Computed values

According to PET-OMAD-S+D3(BJ) (machine-learned potential), SnCdCu₂Se₃Te [Cm] (remark: without LO-TO splitting) has a top zone-centre optical mode of 228 cm⁻¹.

At the HSE06 level, SnK₄GeSe₂Te₂ [Pm] shows a calculated smallest direct gap of 1.762 eV.

According to r2SCAN, Rb4ClBr3 [Pm-3m] has a volume of 40.3 Å³/atom.

At the LAK level, Pd₂Mo [Immm] (on the lattice of TiPd2) shows a calculated bandgap energy of 0.00 eV.

According to MACE-MPA-0+D3(BJ) (machine-learned potential), InAlLu₂O₆ [P2₁/c] has a formation energy per atom of -3.21 eV atom⁻¹.

At the LDA level, Pb2AlTaO6 [Fm-3m] shows an average electron effective mass of 0.26 m₀.

At the r2SCAN level, LuBa₂PO₆ [Fm3̄m] (-0.8% biaxial strain in the (001) plane) shows a volume of 12.5 Å³/atom.

At the HSE06 level, MgMoIr2 [P4/mmm] shows a calculated bandgap energy of 0.00 eV.

At the DSH level, Mg2NF [I41/amd] shows a calculated smallest direct gap of 4.717 eV.

At the r2SCAN level, Sr3Si5 [P-62m] shows a lattice parameter along the a axis of 7.192 Å, a lattice constant c of 4.547 Å, a density ρ of 3.287 g/cc and a mean distance to the closest neighbouring atom of 2.717 Å.

According to PBEsol, GdIr [P63/mmc] has a bulk modulus of 111 GPa.

According to PET-OMAD-S+D3(BJ) (machine-learned potential), Mg₃Sb₂O₈ [R3̄m] has a bulk modulus of 127 GPa.